Calculated properties

We ran DFT-HSE06 on a vacancy of Zn next to a vacancy of Zn in InGaZnO4 (P2/m) (an ordered alloy) (remark: v_Zn–v_Zn(-4) may not be converged; v_Zn–v_Zn can rearrange into a lower defect) and found that its net spin moment (charge -4) is 0 μB.
When the Be_Al–Ga_Al center in wurtzite aluminum nitride (P63mc, hexagonal) is calculated with DFT-HSE06, the net spin moment (charge 0) is 1 μB and the net spin moment (charge -1) is 0 μB.